Calculated properties

MgTiRhZn [F-43m] was studied in r2SCAN, where its minimum Mg–Rh interatomic distance equals 2.70 Å, its minimum Mg–Zn interatomic distance equals 2.70 Å and its minimum Ti–Rh interatomic distance equals 2.70 Å.
Tb2Al3Si2 [C2/m] was studied in r2SCAN, where its shortest Si–Si distance equals 2.38 Å, its minimum Al–Si interatomic distance equals 2.61 Å and its minimum Tb–Si interatomic distance equals 2.89 Å.
CaPdGe₂ [Immm] was studied in r2SCAN, where its shortest Ge–Ge distance equals 2.41 Å, its minimum Pd–Ge interatomic distance equals 2.50 Å and its minimum Ca–Ge interatomic distance equals 3.02 Å.
Within r2SCAN, NaPuO(AsO4) [C2/c] is found to have a minimum As–O interatomic distance of 1.69 Å, a minimum Pu–O interatomic distance of 2.10 Å and a minimum Na–O interatomic distance of 2.32 Å.
Cs₂UTeI₅ [I4mm] was studied in r2SCAN+U, where its minimum U–Te interatomic distance equals 2.83 Å, its minimum U–I interatomic distance equals 3.00 Å and its minimum Cs–I interatomic distance equals 4.21 Å.
RbK₄Ag₃F₁₂ [Im-3] was studied in r2SCAN, where its minimum Ag–F interatomic distance equals 2.02 Å, its minimum K–F interatomic distance equals 2.57 Å and its minimum Rb–F interatomic distance equals 3.35 Å.
CuNpCl₆ [C2/m] was studied in r2SCAN+U+rVV10, where its minimum Cu–Cl interatomic distance equals 2.33 Å and its minimum Np–Cl interatomic distance equals 2.53 Å.
Yb2O2(SO4) [C2/c] was studied in r2SCAN, where its minimum S–O interatomic distance equals 1.47 Å and its minimum Yb–O interatomic distance equals 2.21 Å.
SrAt2 [P-3m1] was studied in r2SCAN+rVV10, where its minimum Sr–At interatomic distance equals 3.37 Å.
Cu₃Ag₂Al₈ [Cmmm] was studied in r2SCAN, where its minimum Cu–Al interatomic distance equals 2.51 Å and its minimum Ag–Al interatomic distance equals 2.56 Å.
Within r2SCAN+rVV10, C₁₂H₁₀Br₂HgN₂ [P-1] is found to have a minimum H–C interatomic distance of 1.08 Å, a minimum N–C interatomic distance of 1.28 Å, a minimum N–Hg interatomic distance of 2.33 Å and a minimum Hg–Br interatomic distance of 2.56 Å.
Within r2SCAN+rVV10, K₃MgCl₅ [I4/mcm] is found to have a minimum Mg–Cl interatomic distance of 2.31 Å and a minimum K–Cl interatomic distance of 3.05 Å.